| crystal | system | functional | remark | stable charge state across the GaAs band gap [e] |
|---|---|---|---|---|
| interfacial As dangling bond backed by two Ga and one Al, with Cl added, in Al2O3 on As-terminated GaAs(001) | 1.0 Å from interface 2 on the GaAs side, bottom As-terminated GaAs(001) surface in contact with Al2O3 | HSE | one site in one model; shallow levels aren't counted; a lower structure may be missing; the passivant also bonds to other atoms | 0.00 |